BaLaTe2 in No. 166 (+2% biaxial strain in the (0001) plane) was studied in r2SCAN meta-GGA, where its strain normal to the (0001) plane equals -2.154 %.
SiGe3 in R3m (-3% biaxial strain in the (0001) plane) was studied in r2SCAN meta-GGA, where its strain normal to the (0001) plane equals 1.104 %.
Within r2SCAN meta-GGA, kotulskite (palladium monotelluride) (-0.5% biaxial strain in the (0001) plane) is found to have a strain normal to the (0001) plane of 0.549 %.
Within r2SCAN meta-GGA, InGaBP3 in No. 186 (-1% biaxial strain in the (0001) plane) is found to have a strain normal to the (0001) plane of 0.344 %.